{"compound": "reaction Ru(PhEt)(chd)* → Ru(PhEt)* + chd* on Ru(0001) precovered with 10.1 H per nm²", "system": "1.59 nm² cell, PhEt: ethylbenzene, chd: 1,3-cyclohexadiene", "method": "rev-vdW-DF2", "remark": "this method missed its lab check on clean surfaces' barriers; the search may have missed a lower arrangement of the layer; only an estimate, as no saddle converged", "activation energy from the adsorbed reactant [eV]": 3.70, "energy of the activated complex relative to the reactant in the gas phase [eV]": 2.12}
{"compound": "zircon-type hafnium silicate", "system": "vacant Hf site, charge -1, spin 1/2, about C1 symmetry, nucleus: Hf with 8 O at 2.10 to 2.26 Å, 4.55 Å from the atom with the most spin", "method": "PBEsol on HSE06 geometries", "remark": "this charge is never the stable one; the isotropic part lacks core polarization", "Hf-177 isotropic HFCC [MHz]": -1.33, "dipolar ¹⁷⁷Hf hyperfine coupling constant T (A∥ = a_iso + 2T) [MHz]": 0.15}
{"compound": "gaseous BeBr2", "system": "name: beryllium dibromide", "method": "CCSD(T)//ωB97X-D3(BJ)", "remark": "not checked against measurements", "vertical ionization energy [eV]": 11.24, "AIE [eV]": 11.15, "electron affinity E(optimized neutral) − E(optimized anion) [eV]": 0.44, "vertical electron detachment energy of the anion [eV]": 1.52}
{"compound": "organosilicate glass (SiCOH) with one methyl group to each Si (modelled as Si22C22O33H66)", "system": "reaction Si-O + HCl → Si-Cl + H-O of one molecule with one Si-O bond, at one 1.65 Å bond picked for a low product, with the attacked Si bonded to 3 O and 1 C, and the leaving O to 2 Si at an angle of 128° to the bond", "method": "transition-state theory on r²SCAN+rVV10", "remark": "not checked against measurements; the glass is a bond-switching model; rough, as the saddle's unstable mode wasn't resolved; no tunnelling or back reaction", "log10 prefactor (s⁻¹, incl. ZPE term, 900 °C)": 11.6}
{"compound": "polar Pca2₁ HfO2 with cation-site Sc and anion-site F fractions of 12.5% and 6.25% respectively", "system": "zero external stress, single Hf28Sc4O60F4 SQS cell, concerted ferroelectric switching via tetragonal geometry", "method": "PBEsol", "remark": "the same calculation in r2SCAN+rVV10 missed its lab check; the tetragonal structure is distorted; real films switch at far lower fields", "intrinsic coercive field from max. dE/dP along the path, forward switching [MV/cm]": 21.3, "backward-switching intrinsic Ec, from the steepest gradient of the energy–polarization path [MV/cm]": 18.1}
{"compound": "the reaction CN* → C* + N* on Si-terminated IrSi(011) (axes b < a < c)", "method": "rev-vdW-DF2", "remark": "this method missed its lab check; the barrier may be too low, as DFT didn't follow the whole path", "activation energy from the adsorbed reactant [eV]": 3.03}
{"compound": "the reaction CH3CHC* → CH2CHC* + H* on Rh(111)", "method": "optB88-vdW//rev-vdW-DF2", "remark": "not checked against measurements", "reaction energy for separately adsorbed reactants and products [eV]": 0.15}
{"compound": "amorphous In-Ga-Zn oxide (In:Ga:Zn = 5:1:6)", "system": "O atom (bonded to 4 Zn at 1.90 to 2.02 Å), defect-free, quenched sample 2", "method": "LAK on r²SCAN geometries", "remark": "such values missed their lab check; a learned potential made the glass", "C_Q (e²qQ/h) of ¹⁷O [MHz]": -1.70}
{"compound": "monoclinic hafnium oxide", "system": "substitutional Mg on the Hf site adjacent to a vacant O site, charge 0, on the O site with 3 Hf at 2.04 to 2.14 Å, atom: Mg with 6 O at 2.05 to 2.28 Å, part of the defect", "method": "r²SCAN ΔSCF", "remark": "such values missed their lab check, which had only other elements; the frozen core may make Mg's shifts 10 to 20% too large", "Mg 2p core-level binding energy shift relative to substitutional Mg on the Hf site in charge state -2 [eV]": 0.64, "initial-state component of the Mg 2p XPS chemical shift, referenced to magnesium substituting for hafnium in the -2 charge state [eV]": 0.68, "final-state screening term in ΔEB(Mg 2p) relative to Mg_Hf(q = -2) [eV]": -0.04}
{"compound": "first-order saddle point along the gas-phase silylation pathway from AlH(CH3)2 + Si2H6 to Al(SiH3)(CH3)2 + SiH4", "system": "on the singlet potential energy surface", "method": "ωB97X-D3(BJ)", "modulus of the imaginary frequency ω‡ [cm-1]": 282, "bond length d_Al–Si of the additional bond between the two reacting species [angstrom]": 2.62, "Mayer bond order of the additional Al–Si bond between the two reactants": 0.36, "Σq_Hirshfeld (atoms of reactant 1) [e]": -0.01}
{"compound": "reaction Si2H6* → 2 SiH3* on Si-terminated MnP-type RhSi(011) (axes b < a < c)", "method": "harmonic transition-state theory on r²SCAN+rVV10//rev-vdW-DF2", "remark": "the same calculation in rev-vdW-DF2 missed its lab check on barriers; the barrier may be far too high, as the path may not begin at the reactant's lowest pose; only an estimate, as no saddle converged", "log₁₀ of the forward rate constant kf (s⁻¹) at 200 °C": 7.4, "log₁₀ of the forward rate constant kf (s⁻¹) at 300 °C": 8.6, "log₁₀ of the forward rate constant kf (s⁻¹) at 400 °C": 9.5, "log10 kb (s⁻¹ per site, unit coverages) at 300 °C": -4.9, "log10 of the reactive sticking probability at 300 °C": -0.1}
{"compound": "O on N's site in a stack of orthorhombic Hf0.5Zr0.5O2 between TiN(111) electrodes with 5.6 more O per nm²", "system": "electrode side of interface 1, 1.1 Å from the interface, 6 Ti neighbours, 6.3×10¹³ /cm²", "method": "HSE06", "remark": "one site in one model; run without spin", "Bader charge of the O atom [e]": -1.50}
{"compound": "B-Nb2O5", "space_group": "C2/c", "system": "C on Nb's site", "method": "HSE06", "remark": "not checked against measurements", "highest stable charge state [e]": 3, "lowest stable charge state q [e]": -1}
{"compound": "a 2-atom W cluster on bare tetragonal W2N(001), of the β-Mo2N type", "system": "lowest form found, unreacted with the surface", "method": "PBEsol", "remark": "the same calculation in r2SCAN+rVV10 missed its lab check; rests on an intact structure that is metastable against reacting with the surface; the surface is metastable, as it has a lower form", "average adatom–adatom binding energy per atom of the cluster, isolated-adatom reference (positive = attractive) [eV]": 0.26, "energy required to detach a single atom from the cluster onto the bare surface as an isolated adatom [eV]": 0.52, "formation energy per metal atom (reference: bulk metal) [eV]": 2.23, "energy released per atom on forming the adsorbed cluster from free gas-phase atoms (positive if exothermic) [eV]": 6.92}
{"compound": "amorphous Si3N4 with 4.3×10¹⁴ cm⁻² NH2 and 4.3×10¹⁴ cm⁻² NH", "system": "dimethylbis(methylcyclopentadienyl)hafnium adsorbed on a full inhibitor layer of acetylacetone (enol) (bound by Hacac + NH2* → C5H7O2* + NH3; 3.4 per nm²), lateral cell area 1.16 nm², under 10 Pa of gas", "method": "transition-state theory on r²SCAN+rVV10", "remark": "not checked against measurements; one patch of a glass that a learned potential made; the slab has a lower form; with estimated vibrations", "log10 of the equilibrium fractional coverage by the intact molecule at 250 °C, ignoring reactions": -8.0}
{"compound": "zinc telluride", "space_group": "F-43m", "system": "1/2[1-10](111) slip, shuffle plane, n-type with a carrier density of 2×10²⁰ cm⁻³", "method": "PBEsol on r²SCAN geometries", "remark": "not checked against measurements", "γus (normal relaxation only) [mJ/m²]": 677}